{"compound": "NiCo6Ge", "space_group": "P-6m2", "system": "+1.5% biaxial strain in the (0001) plane", "method": "vdW-DF2", "calculated bandgap [eV]": 0.00}
{"compound": "PbCd3Te4", "space_group": "P-43m", "method": "HSE", "V/N [Å^3/atom]": 38.4}
{"compound": "MnGa2", "space_group": "P4/mmm", "method": "GGA-PBEsol", "net magnetization [μB per atom]": 0.42}
{"compound": "SiGeS4", "space_group": "P1", "method": "MACE-MPA-0 (machine-learned potential)", "Voigt–Reuss–Hill shear modulus [GPa]": 15.47, "VRH Young's modulus [GPa]": 37.85, "highest phonon frequency at q = 0 for the cell used in the calculation [1/cm]": 484.1, "E − E(I-4 ordering) [meV per atom]": 2.254, "Poisson's ratio from the Hill-averaged bulk and shear moduli": 0.223, "polycrystalline longitudinal elastic wave velocity v_l [km/s]": 4.084}